We ran GGA-PBE on trigonal CoFe2MnGe2 (P3m1) (remark: doubtful: it includes the strain energy of another functional's geometry) and found that its formation energy from the elements is 0.0 eV/atom.
We ran SevenNet-0 (machine-learned potential) on monoclinic SnCSi2O8 (C2) and found that its formation energy from the elements is -1.9 eV/atom.
When tetragonal TiHfPb2O6 (P4mm) (ε_biax = +1.5% in the (100) plane) is calculated with PBEsol+U, the reciprocal of the direction-averaged inverse hole effective mass is 0.541 m₀, the energy relative to the unstrained structure is 4.077 meV/atom and the mean in-plane stress (negative in compression) is 3.164 GPa.
We ran rev-vdW-DF2 on monoclinic Sn3Ge5Se7Te (Pm) and found that its conduction-band effective mass is 0.23 m₀.